We ran HSE06 hybrid DFT on IrKS2 [P-3m1] and found that its calculated minimum direct energy gap is 2.517 eV.
When Al3PAsSb [C222] (-2% uniaxial strain along [010]) is calculated with optB88-vdW, the calculated minimum direct energy gap is 1.288 eV.
We ran DFT (PBEsol) on RbCsSF6 [P3m1] and found that its calculated minimum direct energy gap is 4.235 eV.
We ran HSE12s on GeSiC2 [R3m] and found that its calculated minimum direct energy gap is 2.910 eV.
We ran rVV10 on SO2 [C2/c] (remark: doubtful) and found that its calculated minimum direct energy gap is 1.865 eV.
When SnPb3MgS5 [R3m] is calculated with rev-vdW-DF2 (remark: doubtful: the gap is so narrow that the bands may be crossed or inverted), the calculated minimum direct energy gap is 0.373 eV.
We ran HSE06 hybrid DFT on AlGaB2N4 [Cm] (-1.6% biaxial strain in the (100) plane) and found that its calculated minimum direct energy gap is 5.442 eV.
When GeSiO4 [Cmmm] (+1.6% biaxial strain in the (010) plane, other dimensions held) is calculated with HSE06 hybrid DFT, the calculated minimum direct energy gap is 4.764 eV.